dangling bond on a silicon atom with two Si and one O nearest neighbors, in the vicinity of the HfO₂/Si(001) interface (0.4 Å into the Si from interface 1, the upper (001) face of Si against HfO2, total charge 0, reaction: Si• + HCl → Si-Cl + H) was studied in r²SCAN (remark: one path at one site in one model; the released atom ends up bonded, not free; the start was held apart, and is no minimum; the path dips below its end; the products have a lower arrangement; not checked against measurements), where its EFS − EIS equals -0.89 eV.